Simulation summary

According to DD-PBE0 on HSE06 geometries, the Y(Hf)–La(Hf) complex in monoclinic HfO2 (charge -1, spin 1/2, about C1 symmetry, nucleus: La with 7 O at 2.24 to 2.44 Å, part of the defect, 2.3 Å from the atom with the most spin) (remark: this charge is never the stable one) has a Voronoi atomic spin population ρ of 0.033 electrons.
According to r²SCAN on HSE06 geometries, the complex formed by a carbon self-interstitial and silicon-site vanadium in 4H-SiC (space group P63mc) (4H polytype, charge +1, spin 1, on the quasi-cubic site of Si, about C3v symmetry, nucleus: Si with 4 C at 1.85 to 1.90 Å, 3.21 Å from the atom with the most spin, mean of 6 alike) (remark: the ground state is unsure) has a Voronoi atomic spin population ρ of 0.007 electrons.
According to HSE06 hybrid DFT, B on Si's site next to Te on Si's site in diamond cubic Si (space group Fd-3m) (charge 0, spin 1/2, about Cs symmetry, nucleus: Te with 1 B at 2.40 Å and 3 Si at 2.64 to 2.66 Å, part of the defect, 2.66 Å from the atom with the most spin) (remark: the cell is far too small for this state; sensitive to the k-mesh) has a Voronoi atomic spin population ρ of 0.015 electrons, a site-projected net spin of s character (PAW sphere) of 0.038 electrons, a PAW-sphere p spin population of the atom of -0.018 electrons and an integrated d spin density inside the atomic PAW sphere of 0.001 electrons.